formula & method & remark & result \\
\hline
crystalline Ni/amorphous HfSiO4 interface & r2SCAN & a learned potential made the glass; this method failed its lab check & effective work function 4.835 eV \\
W/amorphous SiO2 interface & r2SCAN & a learned potential made the glass & effective work function 4.236 eV; work function of the parted electrode 4.338 eV \\
largely disordered Al3Ir/amorphous HfO2 interface, with 2 interfacial O atoms per nm² & r2SCAN & a learned potential made the glass; this method failed its lab check & effective work function 3.508 eV \\
crystalline TaZrC2/amorphous ZrO2 interface & r2SCAN & a learned potential made the glass; this method failed its lab check & effective work function 3.696 eV \\
BiNi on amorphous SiO2 & r2SCAN & a learned potential made the glass & effective work function 4.069 eV; work function of the parted electrode 4.075 eV; unrelaxed work of separation 0.033 J/m² \\
crystalline Rh3Ti/amorphous ZrO2 interface, with 4.5 interfacial O atoms per nm² & r2SCAN & a learned potential made the glass; this method failed its lab check & effective work function 4.829 eV \\
W3Mo/amorphous SiO2 interface & r2SCAN & a learned potential made the glass & effective work function 4.128 eV; work function of the parted electrode 4.102 eV \\
crystalline HfTiN2/amorphous HfO2 interface & r2SCAN & a learned potential made the glass; this method failed its lab check & effective work function 3.535 eV \\
crystalline Ta3WN4/amorphous HfO2 interface, with 2 interfacial O atoms per nm² & r2SCAN & a learned potential made the glass; this method failed its lab check & effective work function 4.818 eV \\
AlV/amorphous HfO2 interface & r2SCAN & a learned potential made the glass; this method failed a lab check: effective work function on HfO₂ & effective work function 3.605 eV \\
Ti3Fe/amorphous HfSiO4 interface & r2SCAN & a learned potential made the glass; this method failed a lab check: effective work function on HfO₂ & effective work function 3.817 eV \\
Cu3Pt/amorphous ZrO2 interface & r2SCAN & a learned potential made the glass; this method failed a lab check: effective work function on HfO₂ & effective work function 4.476 eV \\
crystalline MoAlN2/amorphous ZrO2 interface, with 4.5 interfacial O atoms per nm² & r2SCAN & a learned potential made the glass; this method failed its lab check & effective work function 4.721 eV \\
largely disordered CaMg/amorphous HfO2 interface, with 4.5 interfacial O atoms per nm² & r2SCAN & a learned potential made the glass; this method failed its lab check & effective work function 3.327 eV \\
TiV on amorphous Al2O3 & r2SCAN & a learned potential made the glass; this method failed a lab check: effective work function on HfO₂ & effective work function 3.684 eV \\
crystalline AuRu on amorphous HfSiO4 with 7 O/nm² between them & r2SCAN & a learned potential made the glass; this method failed its lab check & effective work function 6.334 eV \\
crystalline Ag3Ni/amorphous ZrO2 interface, with 2 interfacial O atoms per nm² & r2SCAN & a learned potential made the glass; this method failed its lab check & effective work function 5.031 eV \\
crystalline V3MoC4 on amorphous Al2O3 with 2 O/nm² between them & r2SCAN & a learned potential made the glass; this method failed its lab check & effective work function 5.377 eV \\
W3Al on amorphous SiO2 & r2SCAN & a learned potential made the glass & effective work function 4.249 eV; work function of the parted electrode 4.235 eV \\
crystalline Re3Tc/amorphous Al2O3 interface, with 2 interfacial O atoms per nm² & r2SCAN & a learned potential made the glass; this method failed its lab check & effective work function 4.682 eV \\
crystalline TaVN2 on amorphous HfO2 with 2 O/nm² between them & r2SCAN & a learned potential made the glass; this method failed its lab check & effective work function 4.321 eV \\
crystalline Rh/amorphous HfSiO4 interface & r2SCAN & a learned potential made the glass; this method failed its lab check & effective work function 5.121 eV \\
largely disordered AlCd on amorphous ZrO2 & r2SCAN & a learned potential made the glass; this method failed its lab check & effective work function 3.530 eV \\
Ag3In/amorphous SiO2 interface & r2SCAN & a learned potential made the glass & effective work function 3.805 eV; work function of the parted electrode 4.091 eV; unrelaxed work of separation 0.056 J/m² \\
crystalline NbScC2 on amorphous Al2O3 with 4.5 O/nm² between them & r2SCAN & a learned potential made the glass; this method failed its lab check & effective work function 3.631 eV \\
largely disordered SrZr/amorphous HfO2 interface, with 7 interfacial O atoms per nm² & r2SCAN & a learned potential made the glass; this method failed its lab check & effective work function 3.140 eV \\
crystalline PtRu/amorphous HfO2 interface, with 7 interfacial O atoms per nm² & r2SCAN & a learned potential made the glass; this method failed its lab check & effective work function 6.013 eV \\
largely disordered SrW/amorphous HfO2 interface, with 4.5 interfacial O atoms per nm² & r2SCAN & a learned potential made the glass; this method failed its lab check & effective work function 3.289 eV \\
IrRu/amorphous SiO2 interface & r2SCAN & a learned potential made the glass & effective work function 4.558 eV; work function of the parted electrode 4.800 eV; unrelaxed work of separation 0.742 J/m² \\
Ta3Co on amorphous HfO2 & r2SCAN & a learned potential made the glass; this method failed a lab check: effective work function on HfO₂ & effective work function 3.773 eV \\
crystalline TaAlN2/amorphous HfSiO4 interface, with 7 interfacial O atoms per nm² & r2SCAN & a learned potential made the glass; this method failed its lab check & effective work function 4.277 eV \\
Sc3La/amorphous Al2O3 interface & r2SCAN & a learned potential made the glass; this method failed a lab check: effective work function on HfO₂ & effective work function 3.419 eV \\